{"compound": "Bi3Te2Se2", "space_group": "C2/m", "method": "r2SCAN+rVV10", "density [g/cm³]": 7.49, "energy above competing phases [meV/atom]": 76, "cohesive energy [eV/atom]": 2.83, "states at Fermi level [per eV per atom]": 0.37}
{"compound": "Li₃Ni₂Al₃", "space_group": "P6̄2m", "method": "r2SCAN", "density [g/cm³]": 3.32, "energy above competing phases [meV/atom]": 41, "states at Fermi level [per eV per atom]": 0.35}